Computed values

compound	symmetry	system	theory	remark	result
alpha-quartz SiO2	P3221	Ge on Si's site next to interstitial Na, net spin 0 μB at charge +1 and 1 μB at charge 0, in a metastable form at charge 0	DD-r²SCAN	one charge is never the lowest (negative U); the carrier changes its orbital on the way; from an extrapolated curve; such barriers missed their lab check, and real ones can be far lower	classical capture barrier from the configuration-coordinate curves (electron capture at charge +1) 0.01 eV; Marcus capture barrier (electron capture at charge +1) 0.01 eV; Marcus capture barrier (hole capture at charge 0) 2.31 eV
Si	-	Si–Bi complex (Siᵢ–Bi_Si), net magnetization 1 μB (q = 0), 0 μB (q = -1)	HSE06 hybrid DFT	it has rearranged away from the named sites; such barriers missed their lab check, and real ones can be far lower	classical capture barrier from the configuration-coordinate curves (electron capture at charge 0) 0.35 eV; Marcus capture barrier (electron capture at charge 0) 0.23 eV